Simulation summary

GaAs (space group F-43m), substitutional N on the As sublattice at an anti-phase boundary on (110), after sliding sideways from the ideal structure, charge 0, relative to its site in the bulk by HSE06 on r2SCAN geometries (VASP) (remark: not checked against measurements; the reference site may not be converged) → E<sub>seg</sub> (1.1 Å from the fault midplane, coordinated by 1 As + 3 Ga) 0.363 eV, site energy ΔE for 4-fold Ga coordination, 3.0 Å from the central plane of the planar defect -0.194 eV
SiC (space group P6<sub>3</sub>mc), substitutional B on the Si site at the (5,3) triple Shockley stacking fault on the (0001) plane, 4H polytype, Zhdanov numbers counted towards the Si face, charge -1, relative to its hexagonal site in the bulk on the polar fault's lower-energy side by PBEsol on rescaled r2SCAN geometries (VASP) (remark: not checked against measurements; uncertain by about 0.01 eV from the potential step across the fault) → relative defect energy ΔE at a cubic (k) site 0.9 Å from the fault mid-plane towards the anion-polar face 0.115 eV, site energy ΔE in a hexagonal (h) stacking environment, 1.6 Å from the centre of the planar defect towards the cation-terminated face 0.068 eV
Si (space group Fd-3m), Bi on Si's site at the extrinsic stacking fault on (111), charge +1, relative to its site in the bulk by r2SCAN (VASP) (remark: not checked against measurements) → site energy at 1.2 Å from the fault center (cubic stacking) 0.005 eV, segregation energy in a hexagonally stacked layer 2.0 Å from the fault centre -0.076 eV, segregation energy in a hexagonally stacked layer 4.3 Å from the fault centre -0.074 eV, site energy at 5.1 Å from the fault center (cubic stacking) -0.004 eV, site energy at 13.8 Å from the fault center (cubic stacking) -0.001 eV